Calculated properties

a collision-limit estimate on PBE0-D3(BJ) predicts that the gas-phase reaction RhCp(C2Me2)(CO) → RhCp(C2Me2) + CO (C2Me2: 2-butyne) (remark: not checked against measurements) has a log10 of an upper bound on the high-pressure rate constant in s⁻¹ at 200 °C of 3.0, a log10 of an upper bound on the high-pressure rate constant in s⁻¹ at 300 °C of 5.5 and a log10 of an upper bound on the high-pressure rate constant in s⁻¹ at 400 °C of 7.3.
a collision-limit estimate on PBE0-D3(BJ) gives the gas-phase reaction TaCl4(NH2) → TaCl3(NH2) + Cl (remark: not checked against measurements) a log10 of an upper bound on the high-pressure rate constant in s⁻¹ at 200 °C of -23.8, a log10 of an upper bound on the high-pressure rate constant in s⁻¹ at 300 °C of -16.6 and a log10 of an upper bound on the high-pressure rate constant in s⁻¹ at 400 °C of -11.5.
a collision-limit estimate on r2SCAN-D4//PBE0-D3(BJ) predicts that the gas-phase reaction PdCp(allyl) → PdCp + allyl (remark: not checked against measurements; a structure keeps a stray imaginary mode) has a log10 of an upper bound on the high-pressure rate constant in s⁻¹ at 200 °C of -13.9, a log10 of an upper bound on the high-pressure rate constant in s⁻¹ at 300 °C of -8.0 and a log10 of an upper bound on the high-pressure rate constant in s⁻¹ at 400 °C of -3.8.
a collision-limit estimate on PBE0-D3(BJ) gives the gas-phase reaction Mg(allyl)2 → Mg(allyl) + allyl (remark: not checked against measurements) a log10 of an upper bound on the high-pressure rate constant in s⁻¹ at 200 °C of -3.7, a log10 of an upper bound on the high-pressure rate constant in s⁻¹ at 300 °C of 0.3 and a log10 of an upper bound on the high-pressure rate constant in s⁻¹ at 400 °C of 3.1.
a collision-limit estimate on CCSD(T)//PBE0-D3(BJ) gives the gas-phase reaction TiMe(OMe)3 → TiMe(OMe)2 + OMe (remark: not checked against measurements) a log10 of an upper bound on the high-pressure rate constant in s⁻¹ at 200 °C of -27.8, a log10 of an upper bound on the high-pressure rate constant in s⁻¹ at 300 °C of -19.4 and a log10 of an upper bound on the high-pressure rate constant in s⁻¹ at 400 °C of -13.5.
a collision-limit estimate on ωB97M-V//PBE0-D3(BJ) predicts that the gas-phase reaction LaCl2(NEtMe) → LaCl2 + NEtMe (remark: not checked against measurements) has a log10 of an upper bound on the high-pressure rate constant in s⁻¹ at 200 °C of -22.1, a log10 of an upper bound on the high-pressure rate constant in s⁻¹ at 300 °C of -14.9 and a log10 of an upper bound on the high-pressure rate constant in s⁻¹ at 400 °C of -9.8.
a collision-limit estimate on PBE0-D3(BJ) predicts that the gas-phase reaction SiCl(NH2)3 → Si(NH2)3 + Cl (remark: not checked against measurements) has a log10 of an upper bound on the high-pressure rate constant in s⁻¹ at 200 °C of -36.4, a log10 of an upper bound on the high-pressure rate constant in s⁻¹ at 300 °C of -27.1 and a log10 of an upper bound on the high-pressure rate constant in s⁻¹ at 400 °C of -20.5.
a collision-limit estimate on ωB97M(2)//PBE0-D3(BJ) gives the gas-phase reaction TaH → Ta + H (remark: not checked against measurements; spin-orbit coupling is treated only roughly; a ground state's spin is unsure) a log10 of an upper bound on the high-pressure rate constant in s⁻¹ at 200 °C of -9.5, a log10 of an upper bound on the high-pressure rate constant in s⁻¹ at 300 °C of -5.2 and a log10 of an upper bound on the high-pressure rate constant in s⁻¹ at 400 °C of -2.2.
a collision-limit estimate on ωB97M(2)//PBE0-D3(BJ) gives the gas-phase reaction SiH2(NHtBu)2 → SiH(NHtBu)2 + H (remark: not checked against measurements) a log10 of an upper bound on the high-pressure rate constant in s⁻¹ at 200 °C of -26.5, a log10 of an upper bound on the high-pressure rate constant in s⁻¹ at 300 °C of -18.9 and a log10 of an upper bound on the high-pressure rate constant in s⁻¹ at 400 °C of -13.6.
a collision-limit estimate on ωB97M(2)//PBE0-D3(BJ) predicts that the gas-phase reaction [Ti(CF3)4]2 → 2 Ti(CF3)4 (remark: not checked against measurements; the functionals disagree widely; a species has a lower, rearranged form) has a log10 of an upper bound on the high-pressure rate constant in s⁻¹ at 200 °C of -2.3, a log10 of an upper bound on the high-pressure rate constant in s⁻¹ at 300 °C of 1.9 and a log10 of an upper bound on the high-pressure rate constant in s⁻¹ at 400 °C of 4.8.
a collision-limit estimate on PBE0-D3(BJ) predicts that the gas-phase reaction BiH2(SH) → BiH2 + SH (remark: not checked against measurements) has a log10 of an upper bound on the high-pressure rate constant in s⁻¹ at 200 °C of -8.3, a log10 of an upper bound on the high-pressure rate constant in s⁻¹ at 300 °C of -3.9 and a log10 of an upper bound on the high-pressure rate constant in s⁻¹ at 400 °C of -0.9.
a collision-limit estimate on ωB97M(2)//PBE0-D3(BJ) predicts that the gas-phase reaction GaMe2(OMe) → GaMe(OMe) + Me (remark: not checked against measurements) has a log10 of an upper bound on the high-pressure rate constant in s⁻¹ at 200 °C of -16.8, a log10 of an upper bound on the high-pressure rate constant in s⁻¹ at 300 °C of -10.7 and a log10 of an upper bound on the high-pressure rate constant in s⁻¹ at 400 °C of -6.4.